HfFeNi4 (210) surface (space group F-43m)
functional: r2SCAN meta-GGA
work function φ: 4.2 eV

full-Heusler Co2FeIn (311) surface
functional: r2SCAN meta-GGA
work function φ: 4.2 eV

Pd6S (0001) surface (space group P-31c)
functional: r2SCAN meta-GGA
work function φ: 5.3 eV

Sc2Mn3Fe (11-20) surface (space group P63/mmc)
functional: DFT (PBEsol)
work function φ: 3.7 eV